Computed values

hydroxylated monoclinic HfO2(-111), with 2.3 terminal OH and 2.3 bridging OH per nm², band of the S-C stretch of CH2 bonded to C and S (one mode per cell) at the reacting site after the step OH* + EtSH → SEt* + H2O, 1.3 nm² cell by rev-vdW-DF2 (remark: the product may have lower forms) -> mean length of the stretching bonds 1.839 Å
SiO<sub>2</sub>(101) (α-cristobalite, single SiOH: 4.9 nm⁻²), C atom (in C10H10O3Sc; bonded to H and 2 C; C-C 1.35 to 1.47 Å) of the adsorbed product of the step O-Sc(C5H5)2* + O3 → O-Sc(C5H5)(C5H5O3)* (earlier: ScCp3 binds at O-H and loses Cp as CpH), adsorption density 0.61 nm⁻² by HSE06 ΔSCF on r2SCAN+rVV10 geometries (remark: its lab check passed, but had no case like this; the product may have lower forms) -> core-level C 1s binding energy (from the vacuum level of the adsorbate-free surface, calibrated to one measured line) 289.98 eV